Calculated properties

We ran r2SCAN meta-GGA on Dy2Cu12Ga5 (space group R-3m) and found that its states at the Fermi level per eV per atom of its element (Dy 5d) is 1.22, its states at the Fermi level per eV per atom of its element (Cu 3d) is 0.12, its states at the Fermi level per eV per atom of its element (Ga 4s) is 0.052 and its states at the Fermi level per eV per atom of its element (Ga 4p) is 0.30.
When Y2ScAs3 (space group P-3m1) is calculated with r2SCAN meta-GGA, the unscreened plasma energy of free electrons is 2.07 eV, the lowest plasmon is 16.47 eV, the sunlight absorbed by an opaque piece is 61 %, the daylight through a 10 nm film is 36 %, the width of hyperbolic range is 0.00 eV and the mean interband ε2 from 800 to 2500 nm is 6.5.